Calculated properties

CoFeNb10 [I4/mmm] by PET-OMat-S (machine-learned potential) -> formation energy 0.01 eV atom⁻¹
Al5AsP2Sb2 [R3m] by PET-OMAD-S (machine-learned potential) (remark: without LO-TO splitting) -> maximum zone-center phonon frequency (no LO-TO splitting) 427 1/cm
CoCr2 [Fd-3m], biaxially strained by -1.5% in the (111) plane, cell otherwise fixed by LDA (remark: doubtful: the average over energy may be far from the value at the Fermi level itself, and can even change the other way) -> average DOS within approximately ±0.2 eV of the Fermi level 1.013 states/eV per atom
H2PdZr2 [I4/mmm] by r²SCAN -> average volume per atom 12.9 Å3/atom
Hf3S4Te2 [P3m1] by r2SCAN+D3(BJ) -> density 6.784 g cm⁻³, average distance from each atom to its closest neighbor 2.615 angstrom, a 3.728 angstrom, lattice constant c 18.68 angstrom, d_avg (Hf site to first-shell neighbours) 2.545 angstrom
BaBi2Cu2La [P-3m1] by HSE -> compression modulus 51 GPa
NiTi2W [P4/mmm] by HSE -> average DOS within approximately ±0.2 eV of the Fermi level 0.620 states/eV per atom, avg. Fermi velocity v_F 4.741 10⁵ m/s
Ba2InO6P [Fm-3m], +2.25% biaxial strain parallel to (001) by HSE -> calculated E_g (direct) 1.995 eV, elastic strain energy 10.02 meV per atom, direction-averaged in-plane stress σ_ip (positive for tension) 5.566 GPa
Ti2PtS4Se2 [P3m1] by r2SCAN+D3(BJ) -> formation energy -1.15 eV atom⁻¹
CuSb2 [Pnnm] by r²SCAN -> density 7.350 g cm⁻³, average distance from each atom to its closest neighbor 2.637 angstrom, a 5.215 angstrom, cell parameter along the b axis 6.535 angstrom, lattice constant c 4.071 angstrom, average Cu-site bond length (6 nearest neighbors) 2.652 angstrom
Pt2Si2S3O3 [Cm] by SCAN+rVV10 -> hole eff. mass (directional harmonic avg.) 0.958 m0
LaRbS2 [P-3m1] by r²SCAN (remark: without LO-TO splitting) -> maximum zone-center phonon frequency (no LO-TO splitting) 245 1/cm
Ag2MgSrZn2 [P-3m1] by GGA-PBEsol -> formation energy -0.23 eV atom⁻¹
Ag3Zr2 [P4/nmm], +1% biaxial strain parallel to (100) by GGA-PBEsol -> average DOS within approximately ±0.2 eV of the Fermi level 0.611 states/eV per atom, elastic strain energy 0.750 meV per atom, direction-averaged in-plane stress σ_ip (positive for tension) 0.748 GPa
CuNiSn4 [R-3m] by HSE (remark: without LO-TO splitting) -> maximum zone-center phonon frequency (no LO-TO splitting) 160 1/cm
BiI2LaO2 [P4mm] by GGA-PBEsol -> isotropically averaged refractive index n(λ → ∞) 2.548